At the harmonic transition-state theory on r2SCAN+rVV10//rev-vdW-DF2 level, CHCHCHCHC(a) → CCHCHCHC(a) + H(a) on the Ir(111) facet (remark: the same calculation in rev-vdW-DF2 missed its lab check on barriers) shows a log10 of the forward rate constant in s⁻¹ (200 °C) of 9.4, a log10 of the forward rate constant in s⁻¹ (300 °C) of 10.2, a log10 of the forward rate constant in s⁻¹ (400 °C) of 10.7 and a log10 of the backward rate constant in s⁻¹ (300 °C, per site at unit coverages) of 6.1.
At the harmonic transition-state theory on r2SCAN+rVV10//rev-vdW-DF2 level, the reaction CHC* → C2* + H* on Al-terminated γ-TiAl(110) (remark: the same calculation in rev-vdW-DF2 missed its lab check on barriers; the slab's lower magnetic state isn't used) shows a log10 of the forward rate constant in s⁻¹ (200 °C) of -0.4, a log10 of the forward rate constant in s⁻¹ (300 °C) of 2.0, a log10 of the forward rate constant in s⁻¹ (400 °C) of 3.7 and a log10 of the backward rate constant in s⁻¹ (300 °C, per site at unit coverages) of 3.3.
At the harmonic transition-state theory on r2SCAN+rVV10//rev-vdW-DF2 level, SiH$_3$SiH$_2$(a) → SiH$_3$(a) + SiH$_2$(a) on the nickel (111) surface (remark: the same calculation in rev-vdW-DF2 missed its lab check on barriers; the path may rise further; a lower path, on which other bonds change too, may exist; only an estimate, as no saddle converged; further bonds break past the saddle) shows a log10 of the forward rate constant in s⁻¹ (200 °C) of 6.9, a log10 of the forward rate constant in s⁻¹ (300 °C) of 7.8, a log10 of the forward rate constant in s⁻¹ (400 °C) of 8.4 and a log10 of the backward rate constant in s⁻¹ (300 °C, per site at unit coverages) of -3.3.
According to harmonic transition-state theory on rev-vdW-DF2, the reaction Mo(N(CH3)2)3(NH2)* → Mo(N(CH3)2)3(NH)* + H* on Mo/N-terminated β-Mo2N(001) (remark: this method missed its lab check on barriers) has a log10 of the forward rate constant in s⁻¹ (200 °C) of 5.4, a log10 of the forward rate constant in s⁻¹ (300 °C) of 6.8, a log10 of the forward rate constant in s⁻¹ (400 °C) of 7.7 and a log10 of the backward rate constant in s⁻¹ (300 °C, per site at unit coverages) of 0.9.